Calculated properties

Q: What does PET-OMat-S (machine-learned potential) give for a neutral Yb monovacancy in YbCd2Sb2 (P-3m1) (30-atom cell, from the pure elements) (remark: doubtful: it relaxed to a cell whose proportions differ from the given one's by over 8%)?
A: The formation energy is 0.73 eV.

Task: estimate the HSE06 hybrid DFT result for a neutral Au vacancy in Sr2PtAuN (P4/mmm) (30-atom cell, from the pure elements) (remark: doubtful: it includes the strain energy of another functional's geometry).
Answer: formation energy 1.05 eV

Q: What does PET-OMat-S (machine-learned potential) give for a neutral Zn interstitial in Ba2AgZn3 (Fmmm) (24-atom cell, from the pure elements) (remark: doubtful)?
A: The formation energy is 0.75 eV.

Task: estimate the vdW-DF3-opt1 result for a neutral Ta antisite on the Ru site (site 3 of 3) in Ta5NbW3Ru3 (Pm) (24-atom cell, from the pure elements) (remark: doubtful: it includes the strain energy of another functional's geometry).
Answer: formation energy 0.70 eV

Task: estimate the DFT (PBEsol) result for neutral interstitial Nb in LiBa5Nb4O15 (R-3m) (25-atom cell, from the pure elements).
Answer: formation energy 2.81 eV

Task: estimate the HSE06 hybrid DFT result for a neutral N monovacancy (site 1 of 2) in Nb2CN (P-6m2) (48-atom cell, from the pure elements) (remark: doubtful: it includes the strain energy of another functional's geometry).
Answer: formation energy 3.69 eV

Q: What does N12 give for a neutral Co-on-Mo antisite in MoCo5 (R-3c) (36-atom cell, Mo-rich) (remark: doubtful: it includes the strain energy of another functional's geometry)?
A: The formation energy is 0.19 eV.

Task: estimate the DFT-LDA result for neutral interstitial Ga in InGa6AlN8 (F-43m) (32-atom cell, from the pure elements) (remark: doubtful: it includes the strain energy of another functional's geometry).
Answer: formation energy 8.02 eV

Task: estimate the r2SCAN+D3(BJ) result for a neutral Zn monovacancy (site 4 of 8) in Zn8S3Se3Te2 (P3m1) (48-atom cell, from the pure elements).
Answer: formation energy 3.28 eV

Q: What does optB88-vdW give for a neutral Al antisite on the In site (site 1 of 2) in ordered In0.75Al0.25As (R-3m) (32-atom cell, from the pure elements) (remark: doubtful: it includes the strain energy of another functional's geometry)?
A: The formation energy is -0.48 eV.

Task: estimate the PET-MAD-S 1.6+D3(BJ) (machine-learned potential) result for a neutral Li interstitial in Ga4AlP4As (I-4) (30-atom cell, from the pure elements).
Answer: formation energy -0.50 eV

Task: estimate the r2SCAN+rVV10 result for a neutral Co monovacancy in CrFeCo2 (P4/mmm) (32-atom cell, from the pure elements) (remark: doubtful: it includes the strain energy of another functional's geometry).
Answer: formation energy 6.24 eV

Q: What does r2SCAN meta-GGA give for a neutral Ni vacancy (7-fold site) in Ca3Pt2Ni7 (R-3m) (36-atom cell, from the pure elements) (remark: doubtful: it includes the strain energy of another functional's geometry)?
A: The formation energy is 1.18 eV.

Task: estimate the DFT (PBEsol) result for neutral interstitial O in Sr2OsO6 (P-3) (27-atom cell, from the pure elements).
Answer: formation energy 1.21 eV

Task: estimate the HSE06 hybrid DFT result for a neutral O interstitial in CrPd3 (Fmmm) (32-atom cell, Pd-rich) (remark: doubtful: it includes the strain energy of another functional's geometry).
Answer: formation energy -0.01 eV

Task: estimate the optPBE-vdW result for a neutral Sr vacancy in Sr2AuCu3Sn4 (P-4m2) (30-atom cell, from the pure elements) (remark: doubtful: it includes the strain energy of another functional's geometry).
Answer: formation energy 3.08 eV

Q: What does HSE06 hybrid DFT give for a neutral Mo-on-Nb antisite (site 2 of 2) in ZrNb2MoS8 (P3m1) (36-atom cell, from the pure elements) (remark: doubtful: it includes the strain energy of another functional's geometry)?
A: The formation energy is 1.13 eV.

Task: estimate the PET-MAD-S 1.6 (machine-learned potential) result for a neutral B antisite on the As site (site 2 of 2) in B3N2As (P3m1) (48-atom cell, from the pure elements).
Answer: formation energy -2.63 eV

Task: estimate the r2SCAN+rVV10 result for a neutral N vacancy in CoCNO2H5Cl2 (C2/c) (48-atom cell, from the pure elements) (remark: doubtful).
Answer: formation energy 3.96 eV

Task: estimate the HSE06 hybrid DFT result for a neutral Bi monovacancy in RbMgBi (P4/nmm) (24-atom cell, from the pure elements) (remark: doubtful: it includes the strain energy of another functional's geometry).
Answer: formation energy 3.20 eV

Q: What does DFT (PBEsol) give for a neutral Co monovacancy (site 1 of 3) in Ti2CoCu (P4mm) (48-atom cell, from the pure elements)?
A: The formation energy is 1.00 eV.

Q: What does PET-OMat-S (machine-learned potential) give for a neutral Ni antisite on the Ti site in Ti2Ni (I4/mcm) (24-atom cell, Ni-rich)?
A: The formation energy is -0.67 eV.

Q: What does WC give for a neutral S monovacancy (3-fold site) in Sr2SiS4 (Ama2) (28-atom cell, from the pure elements) (remark: doubtful: it includes the strain energy of another functional's geometry)?
A: The formation energy is 2.95 eV.

Q: What does BEEF-vdW give for a neutral Co antisite on the Sn site in CoPt9Sn2 (P4/mmm) (24-atom cell, from the pure elements) (remark: not the ground state; doubtful: it includes the strain energy of another functional's geometry)?
A: The formation energy is 1.19 eV.